Computed values

Ag3TiF7 [R3m] by revTPSS => formation energy -1.95 eV per atom
Mg₂Pb₃GeSn₂S₈ [C2/m, monoclinic] by PET-MAD-S 1.6 (machine-learned potential) => formation energy -0.75 eV per atom